With DFT (r2SCAN), we obtain for a substitutional Ti impurity at the Sc site (TiSc) in Ra₂ScCuO₄ (No. 123) (1 of 4 replaced) an a of 4.180 Å, a c of 7.915 Å, a ⟨dNN⟩ (dopant site, 6-fold coordination) of 2.020 Å and a lattice volume change on a per-atom basis of -1.840 %. With BLYP, we obtain for a neutral Zn interstitial in SrMg4AgZn2 (R-3m) (32-atom cell, from the pure elements) (remark: doubtful: it includes the strain energy of another functional's geometry) a formation enthalpy of -0.63 eV.